First-principles data

A substitutional Zn impurity at the In site (ZnIn) in hexagonal InS (space group P63/mmc) (site fraction 1/16) was studied in PBE+D3(BJ) (remark: doubtful: the moment doesn't fit the electron count, so bands are partly filled on this k-mesh), where its theoretical largest E_g near the Fermi energy equals 0.616 eV and its theoretical energy separation between the highest filled and lowest empty states equals 0.000 eV. Experimentally, undoped InS (β, orthorhombic, Pnnm) has a band gap of 2.07 eV (indirect).